First-principles data

## a-InGaZnO4, In atom (bonded to 5 O; to 4 O without the defect; 3.61 Å from the defect) at an O vacancy (charge 0; the missing O was bonded to 1 In, 1 Ga and 2 Zn; nearest metals Ga at 1.8 Å, In at 2.3 Å, Zn at 2.5 Å, Zn at 2.5 Å and Zn at 3.2 Å)
r²SCAN results
remark: not checked against measurements; a learned potential made the glass; with the core hole its sign may differ
In 1s binding energy shift in the initial-state approximation, relative to the In mean in the pristine film: 0.48 eV
initial-state In 1s core-level shift (CLS) from the same atom's binding energy in the pristine structure: -0.02 eV